DFT results

Br2 Cr2 I1 P1 (Pmm2) (spins ferromagnetic) was studied in rev-vdW-DF2, where its calculated band gap equals 0.0 eV.

Within PBEsol, Cd3O2S (P-3m1) is found to have a cell volume per atom of 15 Å3/atom.

TaPV2O10 (P4) was studied in SevenNet-l3i5 (machine-learned potential) (remark: without LO-TO splitting), where its maximum zone-center phonon frequency (no LO-TO splitting) equals 1153 1/cm.

Nb4SiCN2 (C2/m) (+1.5% biaxial strain in the (001) plane) was studied in LDA, where its cell volume per atom equals 13 Å3/atom.

ordered In0.5Ga0.5S0.25Se0.75 (P3m1) (-1% uniaxial strain along [11-20]) was studied in HSE06, where its calculated band gap equals 1.3 eV.

Within SCAN, ordered In1.5Ga0.5O3 (R3) is found to have a calculated band gap of 1.6 eV.

TiSn2S3Se3 (P3m1) was studied in vdW-DF-cx, where its calculated minimum direct energy gap equals 0.350 eV.

Within PBE, B12 Y1 (Fm-3m) (remark: doubtful) is found to have a near-Fermi-level density of states (DOS, window half-width ≈ 0.4 eV) of 0.076 states/eV per atom.

Within PBEsol, a nanosheet of As2 Te3 (+0.75% uniaxial strain along a shortest lattice vector) (remark: without LO-TO splitting) is found to have a maximum zone-center phonon frequency (no LO-TO splitting) of 209 1/cm.

Within PET-OMAD-S (machine-learned potential), half-Heusler ScAuSn (F-43m) is found to have a formation energy per atom of -0.8 eV per atom.

C8 Si7 Zr1 (P3m1) was studied in PBEsol, where its cell volume per atom equals 11 Å3/atom.

Within PBE, O6 Si2 Sn1 (C222) (+3% biaxial strain in the (100) plane) is found to have a half-trace of the in-plane stress tensor (compression negative) of 3.553 GPa.

Ba1 Pb3 (Pm-3m) was studied in LDA, where its formation energy per atom equals -0.4 eV per atom. When Ba1 Pb3 (R-3m) is measured, the formation enthalpy is -176 kJ/mol, or -0.456 eV/atom.

RbKCd2F6 (Fm-3m) was studied in PW91 (remark: doubtful), where its hole effective mass m_h* harmonically averaged over directions equals 0.921 m₀.

Within MACE-MPA-0 (machine-learned potential), ordered In0.5Ga0.5P0.5As0.5 (P3m1) is found to have a cell volume per atom of 25 Å3/atom.

Al1 O4 Sb1 (P3221) was studied in PBEsol, where its cell volume per atom equals 15 Å3/atom.